- a-SiO2 surface at a coverage of 4.1 OH/nm², band of the Si-O stretch of OH bonded to Si (mixed with the motion of the slab's own bonds; the lower in wavenumber of 2 such; 4 modes per cell) at the reacting site before the step O-H* + Si(nPr)(OMe)3 → O-Si(OMe)3* + C3H8, computational cell 1.5 nm² in area: rev-vdW-DF2 (remark: one small patch, and a learned potential made the glass) mean bond distance of the stretching bonds 1.635 angstrom